Simulation summary

According to optB86b-vdW on r2SCAN geometries, cobalt impurity atoms dissolved in orthorhombic IrSi [#62] (rich limits set by the pure elements or spontaneous vacancies, ignoring other compounds) (remark: the same calculation in r2SCAN missed its lab check) has an equilibrium activation energy Q for diffusion via Ir vacancies in the Ir-rich limit, measured from its lowest-energy site of 4.19 eV and a Si-rich equilibrium activation enthalpy of diffusion via V_Ir, with its most stable site as the zero of energy of 2.89 eV.